Calculated properties

Task: estimate the r2SCAN result for the metal with the most spin at an O vacancy (charge +1) in amorphous InGaZnO4 (remark: not checked against measurements; a learned potential made the glass; this method's Ga and In couplings were 30 to 70% too small in two measured radicals; the isotropic part lacks core polarization; such forms are almost never the stable ones; most sites may ionize in a larger cell; some sites ionize in HSE06).
Answer: isotropic ¹¹⁵In hyperfine coupling (mean over 24 sites where that is In) 2917 MHz, ¹¹⁵In isotropic hyperfine parameter a_iso (lower end of the range over 24 sites where that metal is In) 1057 MHz, maximum ¹¹⁵In a_iso across the 24 sites where that metal is indium 4638 MHz, scatter (1σ) of the isotropic ¹¹⁵In hyperfine coupling (over 24 sites where that is In) 1030 MHz, isotropic ¹¹⁵In hyperfine coupling (mean over the 16 sites where it's bonded to 4 O) 3242 MHz and isotropic ¹¹⁵In hyperfine coupling (mean over the 8 sites where it's bonded to 5 O) 2266 MHz